First-principles data

TaNi2Ga on α-Ga2O3(0001) / r²SCAN / interface energy E_int 0.64 J m⁻²
Al/CdSe(000-1) / r²SCAN / interface energy E_int 0.28 J m⁻²
Co2Si/AlGaAs2(001) / r²SCAN / interface energy E_int 1.62 J m⁻²
Ta2Co/Si(111) / r²SCAN / interface energy E_int 0.18 J m⁻²
Ni2Ga3 on Si(110) / r²SCAN / interface energy E_int 0.99 J m⁻²
Zr3Ir/ZnO(0001) / r²SCAN / interface energy E_int -5.66 J m⁻²
TaSi2/O-terminated diamond(111) / r²SCAN / interface energy E_int -2.87 J m⁻²
Ti3Au on β-Ga2O3(001) / r²SCAN / interface energy E_int -3.03 J m⁻²
TaB2/F-terminated diamond(001) / r²SCAN / interface energy E_int -1.96 J m⁻²
PdAs2/β-Ga2O3(001) / r²SCAN / interface energy E_int 1.48 J m⁻²
Ta3Sb/CdS(0001) / r²SCAN / interface energy E_int 0.45 J m⁻²
CoSi on Si(111), with segregated B / r²SCAN / interface energy E_int 1.56 J m⁻²
YNi5/4H-SiC(0001) / r²SCAN / interface energy E_int 1.01 J m⁻²
Mo/AlN(000-1) / r²SCAN / interface energy E_int 2.92 J m⁻²
PdH on AlGaN2(0001) / r²SCAN / interface energy E_int 0.28 J m⁻²
ScSi/CdS(0001) / r²SCAN / interface energy E_int -1.21 J m⁻²
Ca/O-terminated diamond(111) / r²SCAN / interface energy E_int -5.16 J m⁻²
Nb3Ge on ZnS(110) / r²SCAN / interface energy E_int 0.66 J m⁻²
Cr/AlAs(001) / r²SCAN / interface energy E_int 1.95 J m⁻²
V/GaN(000-1) / r²SCAN / interface energy E_int -1.10 J m⁻²
ScSi/Si(111), with segregated P / r²SCAN / interface energy E_int 0.71 J m⁻²
LaOs2/AlGaN2(0001) / r²SCAN / interface energy E_int 0.48 J m⁻²
PdSb2/AlSb(110) / r²SCAN / interface energy E_int 0.71 J m⁻²
Ag/Re metal–metal heterointerface / r²SCAN / interfacial energy γ 1.594 J m⁻² / W_sep 2.071 J m⁻²
TaGe2 on Ga2AsP(110) / r²SCAN / interface energy E_int 1.06 J m⁻²
TaNi2/c-BN(110) / r²SCAN / interface energy E_int 3.82 J m⁻²
ScIr/AlGaN2(10-10) / r²SCAN / interface energy E_int 0.56 J m⁻²
MgRh/AlGaN2(0001) / r²SCAN / interface energy E_int 1.68 J m⁻²
YNi/SiGe(001) / r²SCAN / interface energy E_int -0.57 J m⁻²
OsB2/ZnO(000-1) / r²SCAN / interface energy E_int 0.87 J m⁻²
Au5Sn/GaN(0001) / r²SCAN / interface energy E_int 0.81 J m⁻²
Ca3Au on β-Ga2O3(001) / r²SCAN / interface energy E_int -3.86 J m⁻²